K₂GeBr₄ (C2/m, monoclinic) was studied in DFT (r2SCAN), where its shortest distance from Ge to its first shell of neighbours equals 2.794 Å and its longest distance from Ge to its first shell of neighbours equals 2.850 Å.